Within DFT-PBE, Ge3Hf3N8 (space group R3) is found to have an electron band mass of 0.32 mₑ.

hexagonal YAlO3 (space group P63/mmc) was studied in DFT-r2SCAN, where its electron band mass equals 0.41 mₑ.

Within DFT-PBE, BaAl2TiO6 (space group R32) is found to have an electron band mass of 1.04 mₑ.

SrCaTiSnO6 (space group P4mm) was studied in DFT-PBEsol (remark: doubtful), where its electron band mass equals 0.65 mₑ.

GeC3O8 (space group C2) (ε_biax = +1.5% in the (001) plane) was studied in optB88-vdW, where its electron band mass equals 0.89 mₑ.

Sn2GeSiO8 (space group Cmm2) was studied in r²SCAN+D3(BJ), where its electron band mass equals 0.26 mₑ.

Within DFT-PBEsol, HgZnSiSe2S2 (space group P-4) (+1.5% biaxial strain in the (110) plane) is found to have an electron band mass of 0.18 mₑ.

Sn3GeO4 (space group Cm) was studied in DFT (LDA) (remark: doubtful: the cell's symmetry or starting geometry may have kept it from a lower structure), where its electron band mass equals 0.31 mₑ.

Within DFT-PBE, Ga4P3As (space group Cm) is found to have an electron band mass of 0.08 mₑ.

Within DFT-PBEsol, ScInO3 (space group R32) (+3% biaxial strain in the (0001) plane) is found to have an electron band mass of 0.33 mₑ.

Within RPBE+U, Sr2ZrTiO6 (space group P4/mbm) (remark: doubtful) is found to have an electron band mass of 0.75 mₑ.

GaAl3B2As6 (space group Cm) (-1.5% biaxial strain in the (001) plane, other dimensions held) was studied in rSCAN, where its electron band mass equals 0.25 mₑ.

Within optB88-vdW, Pb2ZrSnO6 (space group Pmm2) (-1% biaxial strain in the (001) plane) is found to have an electron band mass of 0.50 mₑ.

MgZn7O8 (space group Pm) (ε_biax = +1.6% in the (010) plane) was studied in DFT-PBE, where its electron band mass equals 0.17 mₑ.

Within DFT-r2SCAN, Cs2BaV4O12 (space group P4/mmm) (remark: doubtful) is found to have an electron band mass of 2.46 mₑ.

Within DFT-PBEsol, Ga2Al2SnO8 (space group C2/m) (ε_biax = +2% in the (100) plane) is found to have an electron band mass of 0.30 mₑ.